First-principles data

Ni2CuSn [Pmmn] was studied in HSE06 (remark: doubtful: it includes the strain energy of another functional's geometry), where its enthalpy of formation equals -0.2 eV per atom.